According to DFT (r2SCAN), a Ru-for-In substitution (Ru_In) in phi-AgIn2 (25% Ru doping) has an average distance from the dopant site to its 15 nearest neighbors of 3.291 angstrom and a volumetric strain based on volume per atom of -13.17 %.